DFT results

| Formula | Symmetry | Functional | Average distance between Si and its 4 nearest neighbours [Å] | Average distance between Ge and its 4 nearest neighbours [Å] |
|---|---|---|---|---|
| monoclinic C2GeSi | Cm, No. 8 | r²SCAN | 1.896 | 1.970 |